| compound | symmetry | system | theory | result |
|---|---|---|---|---|
| La2Ge2Se | R-3m, #166 | at 8 GPa | PET-OMAD-S (machine-learned potential) | wavenumber of the lowest-lying optical phonon at the Brillouin zone centre (negative if imaginary) 103.5 cm⁻¹ |
| SnCdK2Br6 | R3, #146 | - | r2SCAN | wavenumber of the lowest-lying optical phonon at the Brillouin zone centre (negative if imaginary) 34.38 cm⁻¹; mean clamped-ion dielectric constant 3.933; n∞ (orientational average) 1.983 |